Calculated properties

crystal; space group; functional; bulk modulus [GPa]; lab value
CaB3O3(OH)5·4H2O; P21/c; r²SCAN+rVV10, Reuss's bound at 300 K; 30; -
α-Tb; -; r2SCAN; 41; bulk modulus 38.4 GPa (298 K)